First-principles data

crystal & space group & system & theory & result \\
\hline
hafnium copper antimonide (Hf5CuSb3) & P63/mcm, #193 & - & r²SCAN+rVV10 & enthalpy of formation -0.58 eV/atom \\
half-Heusler ZrRuSb & - & - & r²SCAN+rVV10 & rigidity modulus 51 GPa; Young's modulus of elasticity 137 GPa \\
SrAu2Sn2 & P4/nmm & - & DFT-r2SCAN & enthalpy of formation -0.59 eV/atom \\
zirconium thallium carbide (Zr3TlC2) & P63/mmc, #194 & (10-10) slab & DFT-r2SCAN & surface formation energy 1.87 J/m2 \\
Sc-Ir-Al compound Sc2Ir3Al & P-3m1, #164 & (0001) slab & DFT-r2SCAN & surface formation energy 2.46 J/m2 \\
Ba-Ga-Bi compound BaGaBi2 & Cccm, #66 & neutral vacant gallium site (Va_Ga), gallium chemical potential at its upper limit & r²SCAN+rVV10 & energy of formation 0.02 eV \\
dysprosium rhodium silicide (Dy2Rh3Si) & R-3m, #166 & (11-23) slab & DFT-r2SCAN & work function Φ 3.75 eV \\
CuPt-ordered Ga0.5Al0.5As & R3m, #160 & - & DD-RSH-CAM with spin-orbit coupling & calculated energy by which the lowest direct gap exceeds the band gap with the DD-RSH-CAM functional 0.00 eV \\